Calculated properties

Q: What does DFT-r2SCAN give for Li on Ga's site next to interstitial H in β-Ga2O3 (C2/m) (charge 0, at a 4-fold site of Ga, C1 symmetry, atom: the defect's H, with 1 O as neighbours)?
A: The decrease in harmonic zero-point energy on replacing hydrogen with deuterium is 89 meV.